r²SCAN ΔSCF on r²SCAN+rVV10 geometries run on hydroxylated wurtzite ZnO(0001), with 5.6 bridging OH per nm², surface Zn atom (bonded to 3 O, and to Br of the adsorbate; 1.4 Å below the adsorbate-free surface's top heavy atom; one of 2 alike) beside reacted HBr (split into Br (on Zn) and H (on O)), coverage 0.92 per nm² (remark: its lab check passed, but had no case like this; the slab has an unscreened polarization field; other products may be lower) finished: final-state component of the Zn 2p3/2 CLS (referenced to the substrate line) = 0.02 eV